Simulation summary

PdTa3V2 (space group Cmmm, No. 65)
functional: SCAN
remark: doubtful: it includes the strain energy of another functional's geometry
formation energy referenced to the Cmmm phases of V5Pd and Ta5Pd: 3.548 meV/atom